Calculated properties

Compound	Space group	Case	Theory	Remark	Result
MgPbC2N4	C2/m	neutral Mg vacancy, 32-atom cell, from the pure elements	r²SCAN	doubtful: it includes the strain energy of another functional's geometry	formation energy 6.01 eV
trinickel aluminide (Ni3Al)	Fm-3m, cubic	-	r²SCAN	-	N(E) within ~0.4 eV of EF 0.836 states/eV per atom